[r2SCAN+rVV10 on rev-vdW-DF2 geometries] pristine Ni(111), ordered monolayer of the sulfonic acid C4H10O3S (R-SO3H → RSO3* + ½ H2, R = butyl), coverage 3.21 molecules nm⁻², 1 per surface cell (remark: not checked against measurements; uncertain by about 0.2 μB): adsorption-induced change in the spin magnetic moment of the ferromagnetic slab = 0.3 μB per molecule
[rev-vdW-DF2] SiH3Cl on the Si-terminated tetragonal MoSi2(112) surface at an initial Cl coverage of 8.1 atoms/nm², A = 1.24 nm² (remark: the surface itself rearranges; the layer has a lower arrangement that the search missed; may include a further rebuilding of the surface): net atoms-in-molecules (AIM) charge of the adsorbate = 0.01 e, adsorbate-induced work function change = 0.08 eV, highest adsorbate normal-mode frequency (harmonic approximation) = 2202 cm⁻¹
[HSE06-D3(BJ)//r2SCAN+rVV10] a-SiO2 with 4.1 F atoms/nm², etch step (*O)SiF3 + HF(g) + NH3(g) → *OH + NH3(g) + SiF4(g) (HF breaking the last Si-O back bond, with NH3 as the proton's relay; once the site has reacted with 2 HF), surface Si with pre-reaction bonds to F of 1.56, 1.57 and 1.57 Å and to O of 1.60 Å, of which the 1.60 Å one breaks, lateral cell area 1.45 nm² (remark: r2SCAN+rVV10 missed its lab check on barriers; a barrierless path may exist; a higher saddle may lie on the way; one patch of a glass that a learned potential made; one site of one small amorphous model; the saddle covers only a later part of the step; the surface is metastable, as it has a lower form): ΔE‡ measured from the separated reactants = -0.63 eV
[PBEsol] hexagonal Co (cobalt metal) in P63/mmc, constant hydrostatic P = 8 GPa, tension ∥ [0001], other σij relaxed, σ and ε referenced to the state under P alone: lowest normal-mode frequency of a small supercell at tensile strain ε = 7.5% (centre-of-mass translations omitted, negative for an unstable mode) = 2.98 THz, lowest normal-mode frequency of a small supercell at tensile strain ε = 10% (centre-of-mass translations omitted, negative for an unstable mode) = 1.66 THz